Calculated properties

formula & space group & case & theory & remark & conduction band minimum below the vacuum level [eV] \\
\hline
AsFrLi$_{2}$ (0 1 0) & Pmmn & d$_{slab}$ = 17.6 Å & r2SCAN+D3(BJ)+SOC & - & 1.8 \\
ordered Sn$_{0.5}$Ge$_{0.5}$Se$_{0.5}$Te$_{0.5}$ (0 1 0) & Cc & d$_{slab}$ = 12.6 Å & DFT-HSE06 & - & 4.0 \\
Al$_{2}$As$_{6}$Ga$_{3}$In (1 0 0) & C2 & d$_{slab}$ = 6.1 Å & DFT-r2SCAN & - & 4.8 \\
Ca$_{2}$O$_{6}$PbSn & - & (010)-oriented film, ≈12-Å-thick layer with the outermost O substituted by Se, indices in the ordered crystal's lattice basis & vdW-DF2 & - & 5.8 \\
ordered In$_{0.2}$Al$_{0.8}$P$_{0.4}$As$_{0.6}$ (1 0 0) & Imm2 & d$_{slab}$ = 4.0 Å & PBEsol+D3(BJ) & - & 3.5 \\
NaPSe$_{3}$ (0 1 0) & C2/m & d$_{slab}$ = 7.7 Å & DFT-PBEsol & - & 3.4 \\
Pb$_{3}$SeTe$_{2}$ (0 1 0) & C2/c & d$_{slab}$ = 6.7 Å & DFT-HSE06 & - & 4.3 \\
BaCaPb & P4/nmm & (001) surface, 8.4 Å film & DFT-HSE06 & - & 1.7 \\
LiNaSe$_{2}$Zn (1 1 0) & C2/m & d$_{slab}$ = 11.4 Å & HISS & - & 2.8 \\
Ba2Au2Sn & Immm & (010) surface, 6.4 Å film & r2SCAN+SOC & - & 2.8 \\
Ca$_{2}$CdO$_{3}$ & - & (001)-oriented film, approximately 10 Å thick, {110} in cubic notation & DFT-HSE06 & - & 1.5 \\
SrTeO$_{4}$ (strontium tellurate) & - & (100)-oriented film, thickness ≈ 8 Å & DFT-PBEsol & - & 5.1 \\
TiS$_{2}$ (titanium disulfide) & P6$_{3}$mc & nanosheet, thickness of 2 layers & DFT-r2SCAN & - & 5.8 \\
ordered Sc$_{0.5}$Ga$_{0.5}$N (10$\bar{1}$0) & R$\bar{3}$m & d$_{slab}$ = 4.5 Å & sX-LDA & - & 3.0 \\
MoSeTe & Pnnm & nanosheet, layer count 1 & r2SCAN+D3(BJ) & - & 3.8 \\
ordered AgBr$_{0.5}$I$_{0.5}$ & P6$_{3}$mc & nanosheet, thickness of 3 layers & DFT (LDA) & doubtful & 5.5 \\
InSSbSn (11$\bar{2}$0) & R3m & d$_{slab}$ = 9.5 Å & HISS+SOC & - & 3.8 \\
LiCl (lithium chloride) & P4$_{2}$/mnm & (1 1 0) slab, d$_{slab}$ = 11.6 Å & r2SCAN+D4 & - & 1.4 \\
B$_{2}$Ba$_{2}$CaS$_{6}$ (1 0 0) & C2/m & d$_{slab}$ = 5.0 Å & DFT-PBEsol & - & 1.8 \\
CuF$_{4}$Pb (1 0 0) & C2/m & d$_{slab}$ = 11.7 Å & DFT-PBEsol & - & 6.1 \\
12H-cadmium iodide & P$\bar{3}$m1 & nanosheet, thickness of 2 layers & r2SCAN+D3(BJ) & - & 3.8 \\
ordered Ga$_{0.6}$Al$_{0.4}$As$_{0.4}$Sb$_{0.6}$ (1 0 0) & I$\bar{4}$m2 & d$_{slab}$ = 4.2 Å & HLE17 & doubtful: the cells may differ in a second way, such as a distortion that only some of them made, so their differences needn't come from the stated change & 4.8 \\
CsBr (cesium bromide) & - & (10$\bar{1}$0)-oriented film, roughly 13 Å in thickness, outermost Cs sites occupied by K & DFT (LDA) & - & 1.5 \\
Hg3ZnSe2Te2 & R3m & (11-20) surface, 11.0 Å film & HISS & - & 4.3 \\